Al2O3: α-Al2O3 with 1 C and 1 N added, and 1 Al and 2 O removed, structure df3e23 | Our DFT code (PBEsol) | relative energy (starting structure = 0): 0.00 eV
Zn2ThGe4O12 (P4/nbm, No. 125) | NEVPT2 | position of the ³T_2(³F) band of Ni²⁺: 0.77 eV | d–d excitation energy to the ³T_1(F) state of nickel(II): 1.41 eV | ligand-field excitation energy to the ³T_1(P) state of nickel(II): 3.11 eV
LaPaO4 (P4/mmm, No. 123) | HSE06 | calculated minimum vertical gap between the valence and conduction bands: 4.12 eV
LaSBr (P2_1/c, No. 14), (100)-oriented surface | r²SCAN+D4 | surface energy per unit area: 0.4 J/m2
YAcUO6 (P3m1) | r²SCAN | Wulff-averaged surface energy: 0.79 J/m2 | percentage of total facet area from the dominant form in the equilibrium morphology: 76 % | Wulff shape flatness: 1 | elongation of the equilibrium morphology: 1.29 | sphericity of the Wulff shape: 0.86 | ΔE_f (5 nm particle): -3.548 eV/atom
KSb(BO3)2 (R-3) | r²SCAN | mass per unit volume: 3.68 g cm⁻³ | energy above the convex hull of competing phases: -19 meV atom⁻¹ | cohesive energy per atom: 5.47 eV/atom
Ni3S4 (P-3m1), (0001) surface, no spin | PBE | surface energy per unit area: 0.1 J/m2
BaNiGa2 (Cmcm, No. 63), (001)-oriented surface, spin-restricted | r²SCAN | vacuum work function: 3.1 eV
SnS, doped with 10^18.75 cm⁻³ Na, grown at 480 °C with anion share 1 | Our DFT code (r²SCAN) | decimal logarithm of the hole number density per cubic centimetre: 20.00 | acceptor transition level relative to the VBM: 0.00141 eV | decimal logarithm of the compensation charge density in cm⁻³: 12.83 | solute supersaturation Δμ: -0.378 eV
crystal of GaSb with beryllium doping of 10^20.37 per cm³, thermally annealed at 400 °C following 700 °C growth at anion share 0.6 under hydrogen at 10^−1 bar | Our DFT code (r²SCAN) | decimal logarithm of the hole number density per cubic centimetre: 20.37 | acceptor transition level relative to the VBM: 0.00997 eV | solute supersaturation Δμ: -0.0647 eV
As (Pm-3m) | r²SCAN | magnetization M: 0.0 Bohr magnetons per atom
Tl in Ag at 550 °C and +0.4 GPa | Our DFT code (LDA) (remark: positive pressure is hydrostatic tension) | binding energy between a solute atom and a vacancy: 0.200 eV | migration barrier for solute–vacancy exchange: 0.395 eV | log₁₀ solute diffusivity (cm²/s): -12.48
CaBe2N2 (I4/mcm, No. 140), (001)-oriented surface | r²SCAN+rVV10 | E_vac − E_VBM: 2.0 eV
InTeBr (P2_1/c, No. 14), (100)-oriented surface | r²SCAN+rVV10 | surface energy per unit area: 0.1 J/m2
CoPtGa3 (P3m1, No. 156) | r²SCAN | ΔE_f: -0.4 eV/atom
Hg2GeS4 (I-4, No. 82) | r²SCAN+rVV10 | magnetization M: 0.0 Bohr magnetons per atom
Ba3SnH5 (R-3m, No. 166) | r²SCAN | mass per unit volume: 4.16 g cm⁻³ | energy above the convex hull of competing phases: 41 meV atom⁻¹ | cohesive energy per atom: 2.94 eV/atom | electronic DOS g(E_F): 0.05 per eV per atom
CuAlSeS (Pmc2_1, No. 26) | r²SCAN+rVV10 | ΔE_f: -0.8 eV/atom
3C-C layer (10 µm, 5e16 cm⁻³ doping) | PBEsol | excess energy over the binary phases: 0.0 meV atom⁻¹
TaCrSi (Pnma, No. 62), (100)-oriented surface | r²SCAN | surface energy per unit area: 3.0 J/m2
LuYO2Br2 (Pmma, No. 51) | r²SCAN+rVV10 | self-trapped hole (STH) binding energy: 0.25 eV | position of the hole polaron level relative to the valence band edge: 1.35 eV
RhAsO4 (I41md), (100) surface | r²SCAN+rVV10 | E_vac − E_VBM: 6.5 eV
ZnTe co-doped with 10^20.7 cm⁻³ Li and 10^19.5 cm⁻³ S and grown at 1000 °C with an anion share of 1 | VASP (PBEsol) | decimal logarithm of the hole number density per cubic centimetre: 20.37 | acceptor transition level relative to the VBM: 0.0447 eV | decimal logarithm of the compensation charge density in cm⁻³: 19.47 | solute supersaturation Δμ: -0.0783 eV
BiSbBr4Cl2 (C2, No. 5) | r²SCAN | electronic part of the relative permittivity (ε_el): 4.43